Simulation summary

With ωB97X-D3(BJ), we obtain for gaseous SnH2(OMe)2 (name: dihydridodimethoxotin) a ZPE of 2.652 eV.
With r²SCAN+rVV10, we obtain for the band of the symmetric Si-O stretch of O bonded to C and Si (mixed with the skeletal bend at Si bonded to C and three O; one mode per cell) at the reacting site after the step O-H* + SiPh(OMe)3 → O-SiPh(OMe)2* + MeOH on a-SiO<sub>2</sub> with 4.1 surface OH sites per nm² (1.5 nm² cell) (remark: not checked against measurements; one small patch, and a learned potential made the glass; the product may have lower forms) a surface-normal component of the infrared intensity per cell of 0.4 km/mol.